crystal & case & theory & remark & optical (vertical) transition level ε_opt(-1→-2) with respect to the valence band maximum of amorphous Al₂O₃ [eV] & energy gained by relaxing the defect in charge state -2 from the geometry of charge state -1 [eV] & ΔQ between the relaxed geometries of charge states -1 and -2 [amu^½ Å] \\
\hline
near-interfacial O_i defect in an a-Al₂O₃/a-SiO₂ stack & d = 3.4 Å into a-Al₂O₃ (interface 1), coordination 1 O + 1 Si for charge +1 and 2 Si for charge -2 & HSE06 hybrid DFT & one site in one model; a metastable level; includes a wider rearrangement of the stack; the defect moves or rebonds away from this site; not converged with the cell's size; an unsure charge correction; its depth differs with its charge; this method missed its lab check; includes rebonding & 5.07 & 4.91 & 24.4 \\